Simulation summary

transition-state theory on r²SCAN+rVV10 run on amorphous GeSe2, reaction Se-Se + H2 → Se-H + H-Se of one molecule with one Se-Se bond, at one 2.35 Å bond picked as typical, with the attacked Se bonded to 1 Se and 1 Ge, and the leaving Se to 1 Se and 1 Ge at an angle of 94° to the bond (remark: not checked against measurements; a learned potential made the glass; other bonds change too; no tunnelling or back reaction) finished: log10 of the prefactor in s⁻¹ (including the zero-point term, 900 °C) = 11.2